Within r2SCAN with spin-orbit coupling, by independent particles and with the shift to HSE06's gap, Cl$_{4}$Mg$_{2}$Te$_{2}$W (space group P3m1) (gap: HSE06, wavelength: 589, thickness: 500) (remark: rough) is found to have an absorption coefficient at 589 nm with spin-orbit coupling of 11.46 per μm.

Within r2SCAN with spin-orbit coupling, by independent particles and with the shift to HSE06's gap, Ba$_{2}$HfS$_{4}$ (space group I4/mmm) (gap: HSE06, wavelength: 589, thickness: 500) (remark: rough) is found to have an absorption coefficient at 589 nm with spin-orbit coupling of 1.32 per μm.

Within r2SCAN with spin-orbit coupling, by independent particles and with the shift to HSE06's gap, IRaTe (space group P4bm) (gap: HSE06, wavelength: 589, thickness: 500) (remark: rough) is found to have an absorption coefficient at 589 nm with spin-orbit coupling of 34.12 per μm.

Within r2SCAN with spin-orbit coupling, by independent particles and with the shift to HSE06's gap, Br$_{3}$LuSe$_{2}$W (space group P3) (gap: HSE06, wavelength: 589, thickness: 500) (remark: rough) is found to have an absorption coefficient at 589 nm with spin-orbit coupling of 4.18 per μm.